Calculations on BaBF4I (space group No. 216) with DFT (PBE) yield a calculated smallest direct gap of 4.988 eV.